With r2SCAN, we obtain for Bi3InTa4O16 in P1 an energy offset between the first and second valence bands of 0.21 eV.